## GaBaAs [C2/m]
r²SCAN+rVV10 results
permittivity at 633 nm (ε1): 11
permittivity at 633 nm (ε2): 7.1

## PtLa4S7 [C2/m]
DFT (r2SCAN) results
states at the Fermi level: 0.20 per eV per atom

## MgNb2Co3Sb3 [Cc]
r²SCAN shifted to the HSE06 gap results
refractive index at long wavelengths: 4.17
electronic permittivity: 17.4
refractive index at 589 nm: 5.90
birefringence at long wavelengths: 0.019
birefringence at 589 nm: 0.214
onset of direct absorption at 1 per μm: 1.72 eV

## ZrLiKTe3 [P21/m]
r²SCAN+rVV10 results
electron density of states mass: 2.0 m_e
effective density of conduction states at 300 K: 7.2e+19 per cm³
distance to the next conduction band: 0.20 eV
hole mass: 0.55 m_e
hole density of states mass: 2.7 m_e
effective density of valence states at 300 K: 1.1e+20 per cm³

## C22H18CuEr2N2O18 [P-1]
r²SCAN+rVV10 results
bulk over shear modulus: 2.14
longitudinal sound speed: 3.65 km/s
transverse sound speed: 1.96 km/s
mean sound speed: 2.19 km/s
Debye temperature: 303 K
minimum lattice thermal conductivity: 0.91 W/(m K)

## Al3ZnPt4 [I4/mmm]
DFT (r2SCAN) results
permittivity at 633 nm (ε1): -1.5
permittivity at 633 nm (ε2): 8.6

## Zn3Au4Cu2 [C2/m]
DFT (r2SCAN) results
elastic constant (C44): 34.8 GPa
elastic constant (C55): 34.7 GPa
elastic constant (C66): 49.3 GPa
elastic constant (C15): 5.6 GPa
elastic constant (C25): -8.6 GPa
elastic constant (C35): -2.6 GPa

## TaHfBa2S6 [R-3m]
DFT (r2SCAN) results
permittivity at 633 nm (ε1): 9.6
permittivity at 633 nm (ε2): 3.0

## C13HF9N2 [P-1]
r²SCAN+rVV10 results
electron density of states mass: 11 m_e
effective density of conduction states at 300 K: 8.6e+20 per cm³
distance to the next conduction band: 0.07 eV
hole density of states mass: 25 m_e
effective density of valence states at 300 K: 3.2e+21 per cm³
distance to the next valence band: 0.00 eV

## YCeCl5 [P21/m]
r²SCAN+U results
effective density of valence states at 300 K: 3.6e+20 per cm³
distance to the next valence band of its spin: 0.00 eV

## VCr2MnTe6 [R3]
r²SCAN+rVV10 results
states at the Fermi level per eV per atom of its element (Mn 3d): 0.26
states at the Fermi level per eV per atom of its element (Cr 3d): 0.38
states at the Fermi level per eV per atom of its element (V 3d): 1.14
states at the Fermi level per eV per atom of its element (Te 5s): 0.029
states at the Fermi level per eV per atom of its element (Te 5p): 0.37

## MoTl4F7 [C2/m]
r²SCAN+U results
formation energy: -2.2 eV/atom